DFT results

We ran PBE on AlInN5Sc3 (space group C2/c) and found that its formation energy is -1.3 eV per atom. When GeSi6Sn (space group R3m) (+3.6% biaxial strain in the (0001) plane) is calculated with SevenNet-0 (machine-learned potential), the lowest optical-branch frequency at the BZ center (negative for an imaginary mode) is 102.0 cm^-1.